Calculated properties

With r²SCAN+U, we obtain for In2 Np1 O6 (space group P4₂/mnm) a cell volume per atom of 13.4 Å³ per atom.